First-principles data

Compound	Case	Functional	Remark	Result
V_O near the SiO$_{2}$/GaN interface on the polar faces of GaN	2.5 Å into amorphous SiO$_{2}$ from interface 1 (Ga face, (0001), of GaN), site bonded to 2 Si	HSE	one site in one model; a lower state of another sort isn't counted; the defect moves or rebonds away from this site; a charge may be bound only by the small cell; this method missed its lab check	E(+2/0) − E$_{V}$, with E$_{V}$ of GaN 1.67 eV; E$_{CBM}$(GaN) − ε(+2/0) 1.54 eV; +2/0 trap level above the valence band edge of amorphous SiO$_{2}$ 2.72 eV; thermodynamic transition level (+2/0), energy below the conduction band minimum of amorphous SiO$_{2}$ 4.75 eV
O vacancy close to the GaN(0001)/Al$_{2}$O$_{3}$ interface	depth 0.8 Å in the amorphous Al$_{2}$O$_{3}$ from interface 1 (Ga-polar (0001) GaN/a-Al$_{2}$O$_{3}$), site with 2 Al and 1 Ga neighbours	HISS	one site in one model; a lower structure may be missing; the same calculation in HSE06 missed its lab check	E(+2/0) − E$_{V}$, with E$_{V}$ of GaN 2.47 eV